Computed values

At the DFT-r2SCAN level, Ir3Ge7-type Mo3Sb7 shows a spin moment at the Mo site of 0.00 μB. At the r2SCAN+rVV10 level, MoI2 (Cmce) shows a spin moment at the Mo site of 0.00 μB. According to rVV10, Mo2S3 (P2_1/m) has a spin moment at the Mo site of 0.00 μB. According to BLYP, Mo5Ge3 (P6_3/mcm) has a spin moment at the Mo site of 0.00 μB. At the SCAN level, potassium red bronze (KMo3O9) shows a spin moment at the Mo site of 0.00 μB. According to revPBE, distorted rutile MoO2 has a spin moment at the Mo site of 0.00 μB. According to MS2, GaMo4S8 (F-43m) has a spin moment at the Mo site of 0.18 μB. At the rVV10 level, MoF5 (C2/m) shows a spin moment at the Mo site of 0.46 μB. At the vdW-DF2 level, β-Mo2N shows a spin moment at the Mo site of 0.00 μB. According to vdW-DF2, δ-MoN (P63mc) has a spin moment at the Mo site of 0.00 μB.